Within r2SCAN+D4 with independent particles and r2SCAN+D4's gap, where absorption reaches 1 per μm, trigonal GeSb2Te4 (remark: by direct transitions alone, 0.12 eV above the indirect gap) is found to have an absorption onset (α = 1 μm⁻¹) of 0.50 eV.
Within r2SCAN+rVV10 with independent particles and HSE06's gap, where absorption reaches 1 per μm, alpha-GeS (remark: 0.68 eV above the gap) is found to have an absorption onset (α = 1 μm⁻¹) of 2.37 eV.
Within r2SCAN+rVV10 with independent particles and r2SCAN+rVV10's gap, where absorption reaches 1 per μm, rubidium gallium bismuth hydride (Rb2GaBiH2) [Imm2] (remark: by direct transitions alone, 0.17 eV above the indirect gap) is found to have an absorption onset (α = 1 μm⁻¹) of 1.56 eV.
rubidium gold iodide (RbAuI3) [C2/m] was studied in r2SCAN+rVV10 with independent particles and HSE06's gap, where absorption reaches 1 per μm (remark: by direct transitions alone, 0.07 eV above the indirect gap), where its absorption onset (α = 1 μm⁻¹) equals 0.94 eV.
cesium palladium iodide (Cs2PdI4) [P4/mmm] was studied in r2SCAN+rVV10 with independent particles and HSE06's gap, where absorption reaches 1 per μm (remark: by direct transitions alone, 0.85 eV above the indirect gap), where its absorption onset (α = 1 μm⁻¹) equals 2.72 eV.
ZnInAsTe [Pmn21] was studied in r2SCAN+rVV10 with independent particles and HSE06's gap, where absorption reaches 1 per μm, where its absorption onset (α = 1 μm⁻¹) equals 1.30 eV.
WSb2O6 [Pc] (gap: HSE06, wavelength: 1310, thickness: 500) was studied in r2SCAN with independent particles and HSE06's gap, where absorption reaches 1 per μm (remark: by direct transitions alone, 0.45 eV above the indirect gap), where its absorption onset (α = 1 μm⁻¹) equals 3.30 eV.
Within r2SCAN with independent particles and HSE06's gap, where absorption reaches 1 per μm, NbOBr2 [C2] (gap: HSE06, wavelength: 589, thickness: 500) (remark: by direct transitions alone, 0.33 eV above the indirect gap) is found to have an absorption onset (α = 1 μm⁻¹) of 2.06 eV.
Within r2SCAN with independent particles and r2SCAN's gap, where absorption reaches 1 per μm, K2Zn3SiAs4 [C222] is found to have an absorption onset (α = 1 μm⁻¹) of 1.33 eV.
Hg2TaOF4 [P-1] was studied in r2SCAN+rVV10 with independent particles and HSE06's gap, where absorption reaches 1 per μm (remark: by direct transitions alone, 0.69 eV above the indirect gap), where its absorption onset (α = 1 μm⁻¹) equals 2.30 eV.
Within r2SCAN with independent particles and HSE06's gap, where absorption reaches 1 per μm, KCuThTeS2 [Cmcm] (gap: HSE06, wavelength: 589, thickness: 500) is found to have an absorption onset (α = 1 μm⁻¹) of 2.93 eV.
Within r2SCAN+rVV10 with independent particles and r2SCAN+rVV10's gap, where absorption reaches 1 per μm, GeTe2 [I-42d] (remark: by direct transitions alone, 0.94 eV above the indirect gap) is found to have an absorption onset (α = 1 μm⁻¹) of 1.34 eV.
ZnP5S3 [P-1] (gap: HSE06, wavelength: 589, thickness: 500) was studied in r2SCAN+rVV10 with independent particles and HSE06's gap, where absorption reaches 1 per μm (remark: by direct transitions alone, 0.04 eV above the indirect gap), where its absorption onset (α = 1 μm⁻¹) equals 1.51 eV.
potassium platinum iodide (K2PtI6) [I4/m] was studied in r2SCAN+rVV10 with independent particles and r2SCAN+rVV10's gap, where absorption reaches 1 per μm (remark: by direct transitions alone, 0.13 eV above the indirect gap), where its absorption onset (α = 1 μm⁻¹) equals 1.16 eV.
Within an independent-particle absorption spectrum (r2SCAN, shifted to HSE06's gap), cesium tin phosphide (CsSnP) [P63mc] is found to have an absorption onset (α = 1 μm⁻¹) of 1.46 eV, a high-frequency dielectric constant ε∞ in the independent-particle approximation of 8.59 and a calculated absorption onset relative to the band gap of 0.44 eV.
Cd2ZnTe3 [C2] was studied in r2SCAN+rVV10 with independent particles and r2SCAN+rVV10's gap, where absorption reaches 1 per μm, where its absorption onset (α = 1 μm⁻¹) equals 1.40 eV.
Cd2WS4Br2 [Cm] was studied in r2SCAN+rVV10 with independent particles and HSE06's gap, where absorption reaches 1 per μm, where its absorption onset (α = 1 μm⁻¹) equals 2.22 eV.
Cs2SBr4 [P4/mmm] was studied in r2SCAN+rVV10 with independent particles and HSE06's gap, where absorption reaches 1 per μm (remark: 0.93 eV above the gap), where its absorption onset (α = 1 μm⁻¹) equals 3.73 eV.
Within r2SCAN+rVV10 with independent particles and G0W0's gap, where absorption reaches 1 per μm, NaNbTe2 [R3m] (remark: by direct transitions alone, 0.37 eV above the indirect gap) is found to have an absorption onset (α = 1 μm⁻¹) of 1.16 eV.
Within r2SCAN+rVV10 with independent particles and HSE06's gap, where absorption reaches 1 per μm, K3P4F3 [P2/m] (remark: by direct transitions alone, 0.22 eV above the indirect gap) is found to have an absorption onset (α = 1 μm⁻¹) of 1.45 eV.
Within an independent-particle absorption spectrum (r2SCAN+D4, shifted to HSE06's gap), ThTe2Br2 [C2/m] (remark: by direct transitions alone, 0.98 eV above the indirect gap) is found to have an absorption onset (α = 1 μm⁻¹) of 1.90 eV.
Mo3Se2S4 [Amm2] was studied in r2SCAN+rVV10 with independent particles and HSE06's gap, where absorption reaches 1 per μm (remark: by direct transitions alone, 0.26 eV above the indirect gap), where its absorption onset (α = 1 μm⁻¹) equals 2.05 eV.
α-PdCl2 [Pnnm] was studied in an independent-particle absorption spectrum (r2SCAN+rVV10, shifted to HSE06's gap) (remark: by direct transitions alone, 0.51 eV above the indirect gap), where its absorption onset (α = 1 μm⁻¹) equals 2.84 eV.
CuSe3Br [Pmna] was studied in r2SCAN+rVV10 with independent particles and HSE06's gap, where absorption reaches 1 per μm (remark: by direct transitions alone, 0.53 eV above the indirect gap), where its absorption onset (α = 1 μm⁻¹) equals 2.36 eV.